crystal  symmetry  case  theory  near-Fermi-level density of states (DOS, window half-width ≈ 0.2 eV) [states/eV per atom]  ΔE vs. the undeformed cell [meV atom⁻¹]  direction-averaged in-plane stress σ_ip (positive for tension) [GPa]
TaVN2  Amm2  +1.6% (001) biaxial strain  PBE  0.099  11.13  11.22